According to HSE06, the point defect Va_Al in α-Al2O3 (space group R-3c, #167) (charge -1, spin 1, about C1 symmetry, nucleus: Al with 6 O at 1.76 to 2.08 Å, 1.94 Å from the atom with the most spin, mean of 2 alike) has a quadrupole coupling constant CQ(²⁷Al) of -5.88 MHz, an asymmetry parameter of the electric-field-gradient (EFG) tensor of 0.40, a site spin magnetisation (Voronoi-cell integration) of -0.006 electrons, a s-orbital spin population in the atom's PAW sphere of -0.002 electrons, a local p-channel spin population (PAW-sphere projection) of -0.003 electrons and an integrated d spin density inside the atomic PAW sphere of -0.001 electrons. At the r2SCAN on HSE06 geometries level, interstitial H next to interstitial N in wurtzite AlN (space group P63mc) (charge +1, spin 1/2, about C1 symmetry, nucleus: Al with 4 N at 1.85 to 1.87 Å, 1.85 Å from the atom with the most spin) shows a quadrupole coupling constant CQ(²⁷Al) of 6.63 MHz and a site spin magnetisation (Voronoi-cell integration) of -0.003 electrons.